formula & system & method & DOS within ~0.2 eV of EF [states/eV per atom] & mean Fermi speed [10⁵ m/s] & strain energy [meV/atom] & mean in-plane stress (negative in compression) [GPa] \\
\hline
rock salt ZrN & (111)-plane biaxial strain: -0.8% & HSE06 & 0.278 & 11.82 & 1.820 & -3.397 \\